Computed values

Compound  Symmetry  System  Theory  Remark  Result
(311) AgPd3 surface  Pm-3m  10.6 Å thick  EAM (force field)  -  surface formation energy 1.58 J/m^2
NaGaSe2  I-42d  -  WC  doubtful: it includes the strain energy of another functional's geometry  formation enthalpy -0.82 eV atom⁻¹
CGeSi  P1  neutral silicon-on-carbon antisite (site 4 of 4), 48 atoms/cell  DFT (LDA)  -  electronic density of states near the Fermi level (within about 0.4 eV) 0.136 states/eV per atom
Ge3SSeTe  Cm  phosphorus on the selenium site, 1 out of 4  DFT (LDA)  -  calculated occupied-unoccupied gap 0.000 eV
SnPt2STe4Se  Cm  -  MS1  -  electronic density of states near the Fermi level (within about 0.4 eV) 0.223 states/eV per atom
CoGeTi  Pnma  -  DFT (LDA)  -  electronic density of states near the Fermi level (within about 0.4 eV) 0.767 states/eV per atom
C3GaNb4  P63/mmc  hafnium on the niobium site (3-fold site), with 12.5% hafnium  WC  -  electronic density of states near the Fermi level (within about 0.4 eV) 0.270 states/eV per atom
(010) Cu2NiSc3 surface  Cmmm  20.2 Å thick  DFT-PBEsol  -  surface formation energy 1.43 J/m^2